When TlCuTiSe3 (space group P21/m) is calculated with DFT-r2SCAN (remark: doubtful), the hole mass (harmonic mean over directions) is 0.777 m_e.

We ran MVS on Hg₃Cd₂Te₅ (space group R-3m, no. 166) (remark: doubtful) and found that its density of states within about 0.2 eV of the Fermi level is 0.383 states/eV per atom.

We ran DFT-PBEsol on In2Al3P5 (space group R3m) and found that its volume is 22.3 Å³ per atom.

We ran r²SCAN+rVV10 on Zr₂VS₄Se₂ (space group P3m1, no. 156) and found that its calculated band gap is 0.00 eV.

When RbBaHgBi (space group F-43m, no. 216) is calculated with TPSS, the hole mass (harmonic mean over directions) is 0.421 m_e.

We ran DFT-PBEsol on Sc₂S (space group P6₃mc, no. 186) and found that its volume is 20.0 Å³ per atom.

When Sr₃Au₂Sn₃Pb (space group P1, no. 1) (Cm ordering, 67% unlike pairs) is calculated with PET-OMAD-S (machine-learned potential), the volume is 28.2 Å³ per atom.

When Nb4MnRu (space group Pmma) is calculated with DFT (LDA), the calculated band gap is 0.00 eV.